Tl4Si5O12 in C2/c, (11-1) surface, ending in O over O and 2 O by r²SCAN → calculated surface electronic gap 3.40 eV
Cu2CdGeSe3S in Cm, (010) surface, ending in CdGeSeS over CuSe, from the bulk band edges by HSE → CBM depth below vacuum 4.53 eV
tetragonal zinc tetracyanonickelate(102) slab in P4_2/mcm, No. 132, terminated by N (out of CN), with C (out of CN) and CN beneath, from the bulk band edges by r²SCAN → CBM depth below vacuum 3.30 eV
orthorhombic BaLaCuS3(001) slab in Pnma, No. 62, Cu-terminated, with S beneath, from the bulk band edges by r²SCAN → E_vac − E_VBM 4.98 eV
monoclinic IGZO in P2/m, No. 10, Sn_In-V_Zn complex, modeled as an ordered alloy by HSE (remark: Sn_In–v_Zn can rearrange into a lower defect) → binding energy of the complex ((Sn_In–V_Zn)^-1 from Sn_In^+1 + V_Zn^-2, positive = bound) 0.71 eV
Y2RuZn in P4/mmm, (100) surface, ending in half a plane of Y over RuZn by r²SCAN → direction-averaged surface stress (tensile positive) 0.3 N/m
monoclinic GaAl2N3 in Cc, No. 9, N_i by r²SCAN with HSE06 band edges (remark: further charges may be stable) → number of unpaired electrons per defect of charge +3 0.00, number of unpaired electrons per defect of charge +2 1, number of unpaired electrons per defect of charge +1 2, number of unpaired electrons per defect of charge 0 1, number of unpaired electrons per defect of charge -1 0.00
monoclinic CuTh2(PO4)3(100) slab in C2/c, No. 15, terminated by a half layer of O, with P beneath, from the bulk band edges by HSE → CBM depth below vacuum 1.70 eV